Computed values

Calculations on C migration by the interstitial mechanism in Ni2Si [Pnma] with RPBE on rescaled r2SCAN geometries (remark: not checked against measurements) yield a migration barrier for diffusion along [010] (without zero-point energy) of 0.83 eV and a migration barrier for diffusion along [010] (with zero-point energy from r2SCAN) of 0.79 eV.

Calculations on migration of the B interstitial in orthorhombic TiSi (titanium monosilicide) [Pnma] with r²SCAN (remark: not checked against measurements) yield a migration barrier for diffusion along [010] (without zero-point energy) of 1.73 eV and a migration barrier for diffusion along [010] (with zero-point energy) of 1.72 eV.